According to r2SCAN, L12 CoNi3 has an elastic Debye temperature of 426.0 K.
According to vdW-DF-C09, the scandium indium aluminum oxide ScIn2AlO6 (R3, No. 146) has an elastic Debye temperature of 531.2 K.
According to PBEsol, GaAlPSb (Pmm2) (on the lattice of GaAlAsSb) has an elastic Debye temperature of 332.3 K.
According to r2SCAN, the lithium antimonide LiSb (P4/mmm, No. 123) has an elastic Debye temperature of 219.8 K.
At the PBE level, the scandium indium gallium oxide ScIn2GaO6 (R3, No. 146) shows an elastic Debye temperature of 481.9 K.
According to MACE-MPA-0 (machine-learned potential), Al4PAs2Sb (Pmm2, No. 25) has an elastic Debye temperature of 358.0 K.
At the PBE level, BaAl2HfO6 (P4/mmm) shows an elastic Debye temperature of 604.4 K.
At the PBEsol level, Sc4InN5 (R-3m) shows an elastic Debye temperature of 750.7 K.
According to GFN1-xTB (tight binding), rock-salt InN (Fm-3m, No. 225) has an elastic Debye temperature of 422.8 K. In experiments on InN (wurtzite, P63mc), the Debye temperature is 660 K (calorimetric, calorimetry).
According to PET-OMat-S (machine-learned potential), the indium aluminum nitride InAl2N3 (Cmc2_1, No. 36) has an elastic Debye temperature of 657.1 K.
At the SevenNet-0 (machine-learned potential) level, SnSi5Ge6 (Pmm2, No. 25) shows an elastic Debye temperature of 289.4 K.
At the PBEsol level, ordered In0.75Al0.25P (P-4m2, No. 115) shows an elastic Debye temperature of 329.2 K.